{"compound": "4H-structured CaZrO₃", "system": "stress-free", "method": "DFT (PBEsol)", "remark": "not checked against measurements; the 4H hexagonal cell's phonons weren't tested", "energy relative to the perovskite phase [meV per formula unit]": 498.1}